Calculated properties

crystal, space group, case, theory, remark, result, expt.
trigonal MnHfI6, No. 163, temperature: 300, Boltzmann equation in r2SCAN+rVV10, without scattering by spins, mean lattice thermal conductivity in r2SCAN with dispersion forces at 300 K 0.754 W/(m K); lattice thermal conductivity in its worst direction at 300 K by the Boltzmann equation in r2SCAN 0.41 W/(m K); ratio of the best direction's lattice thermal conductivity to the worst's at 300 K by the Boltzmann equation in r2SCAN 2.29, -
SbAsS3, Pnma, -, QSGW with the vertex, -, band gap by QSGW with the vertex 1.27 eV; least direct gap by QSGW with the vertex 1.27 eV, "SbAsS3 (amorphous): optical gap = 1.93 eV (film, 298 K, indirect allowed Tauc fit, as-prepared, optical transmission)"